{"formula": "VSn2Se6", "sg": "R-3", "xc": "HSE06+D3(BJ)", "remark": "not the ground state; doubtful", "lowest zone-center optical phonon frequency (negative if imaginary) [cm^-1]": -138.4}
{"formula": "tetradymite-type Bi2Te2Se", "sg": "R-3m", "case": "+3.6% shear, axes [11-20] and [1-100]", "xc": "rVV10", "lowest zone-center optical phonon frequency (negative if imaginary) [cm^-1]": 34.79}
{"formula": "Sr2Zn2Sb2O", "sg": "P63/mmc", "xc": "r²SCAN", "lowest zone-center optical phonon frequency (negative if imaginary) [cm^-1]": 39.49, "mean κ_lat (T = 300 K) [W m⁻¹ K⁻¹]": 3.725, "lattice contribution to the thermal conductivity normal to the c axis at 300 K [W m⁻¹ K⁻¹]": 4.069, "κph ∥ c at 300 K [W m⁻¹ K⁻¹]": 3.037, "average lattice thermal conductivity of the isotopically pure crystal at 300 K [W m⁻¹ K⁻¹]": 3.764}
{"formula": "AgCuGa2Se4", "sg": "I-42m", "case": "in the AgCuAl2Se4 lattice", "xc": "GGA-PBEsol", "lowest zone-center optical phonon frequency (negative if imaginary) [cm^-1]": 45.00}
{"formula": "Co2Al2SiGe", "sg": "Imma", "xc": "MACE-MPA-0 (machine-learned potential)", "lowest zone-center optical phonon frequency (negative if imaginary) [cm^-1]": 130.8}
{"formula": "TaCu3", "sg": "P-6m2", "xc": "GGA-PBEsol", "lowest zone-center optical phonon frequency (negative if imaginary) [cm^-1]": 73.18, "phonon-limited basal-plane resistivity at 300 K [uOhm cm]": 20.55, "phonon-induced electrical resistivity in the c direction at 300 K [uOhm cm]": 26.80, "electron-phonon coupling constant λ": 0.901, "mean free path le of conduction electrons at 300 K [nm]": 4.743}
{"formula": "Ba2TlSbO6", "sg": "I4/m", "xc": "GGA-PBEsol", "lowest zone-center optical phonon frequency (negative if imaginary) [cm^-1]": 24.18}
{"formula": "La2Co4AsP3", "sg": "Amm2", "xc": "MACE-MPA-0 (machine-learned potential)", "lowest zone-center optical phonon frequency (negative if imaginary) [cm^-1]": 82.08}
{"formula": "K2ThCu2S4", "sg": "C2/m", "xc": "HSE", "lowest zone-center optical phonon frequency (negative if imaginary) [cm^-1]": 70.95}
{"formula": "AlCoRuNi", "sg": "Pmmm", "xc": "HSE", "remark": "doubtful", "lowest zone-center optical phonon frequency (negative if imaginary) [cm^-1]": 154.1}
{"formula": "IrAg2CuAl4", "sg": "P3m1", "xc": "GGA-PBEsol", "lowest zone-center optical phonon frequency (negative if imaginary) [cm^-1]": 40.13}
{"formula": "HfZrS4", "sg": "C2/c", "xc": "rev-vdW-DF2", "lowest zone-center optical phonon frequency (negative if imaginary) [cm^-1]": 60.69}
{"formula": "Ge5Si2C", "sg": "Cmm2", "xc": "MACE-MPA-0 (machine-learned potential)", "lowest zone-center optical phonon frequency (negative if imaginary) [cm^-1]": 87.23}
{"formula": "stannic fluoride", "sg": "I-43m", "xc": "r²SCAN+D3(BJ)", "lowest zone-center optical phonon frequency (negative if imaginary) [cm^-1]": -62.80}
{"formula": "RbKNaP", "sg": "P63mc", "xc": "GGA-PBEsol", "lowest zone-center optical phonon frequency (negative if imaginary) [cm^-1]": 52.82}
{"formula": "AgCu2PS4", "sg": "Pmn21", "case": "uniaxial strain ε = +0.8% along [010]", "xc": "GGA-PBEsol", "lowest zone-center optical phonon frequency (negative if imaginary) [cm^-1]": 41.93}